Calculated properties

With PBEsol+U, we obtain for ThGd (space group Pm-3m) (remark: not the ground state) a net moment of 3.75 μB/atom.
With r2SCAN, we obtain for Ta2CSi (space group Pmmn) a density of states within about 0.2 eV of the Fermi level of 0.469 states/eV per atom.
With PET-OMAD-S (machine-learned potential), we obtain for the Y-Cu-Ag-Mg compound Y<sub>3</sub>CuAg<sub>2</sub>Mg<sub>3</sub> (space group No. 38) a volume of 21.9 Å³/atom.
Calculations on calcium zirconium nickel germanide (CaZrNi<sub>4</sub>Ge<sub>4</sub>) (space group No. 12) ((100)-plane biaxial strain: +1%) with PBEsol yield a volume of 15.3 Å³/atom.
Calculations on Hf2S2TeSe (space group P3m1) with PBE yield a calculated band gap of 0.00 eV.
With PBE+D3(BJ), we obtain for wurtzite AlSb ((0001)-plane biaxial strain: +0.75%) an energy relative to the unstrained cell of 1.234 meV/atom and a mean in-plane stress, positive in tension of 0.889 GPa.
Calculations on samarium sulfide (SmS) (space group No. 225) (+2% strain applied along the [110] axis) with PBEsol yield a calculated band gap of 0.00 eV. Experimentally, unstrained SmS (Fm-3m) has a band gap of 0.2 eV.
With PBEsol, we obtain for the Be-Ta-Sc-Sn compound Be<sub>2</sub>TaScSn<sub>2</sub> (space group No. 164) (P = 4 GPa) a volume of 16.2 Å³/atom.
Calculations on magnesium cadmium tin oxide (MgCdSn<sub>2</sub>O<sub>6</sub>) (space group No. 146) with r2SCAN yield a volume of 12.1 Å³/atom.
Calculations on PbRu3O8 (space group Cmmm) (-1% biaxial strain in the (001) plane) with PBE yield a longest distance from Ru to its first shell of neighbours of 2.024 Å and a strain normal to the (001) plane of 0.841 %.
Calculations on wurtzite AlP (space group No. 186) (same cell size and shape as GaP) with r2SCAN yield a calculated band gap of 2.32 eV. Experimentally, unstrained AlP (F-43m) has a band gap of 2.5 eV (0 K).
With rev-vdW-DF2, we obtain for WMo3Te8 (space group Pm) a volume of 25.7 Å³/atom.